Calculated properties

| Compound | Symmetry | Functional | Transverse speed of sound in a polycrystal [km/s] | Elastic Debye temperature [K] |
|---|---|---|---|---|
| ZnLi3Ru2Zr6 | I4mm, tetragonal | PET-OMAD-S (machine-learned potential) | 2.287 | 293.5 |